DFT results

We ran DFT-r2SCAN on monoclinic Mn₇Al₂O₆ (space group C2/m) and found that its mean distance from the Al site to its 10 nearest neighbours is 2.800 Å.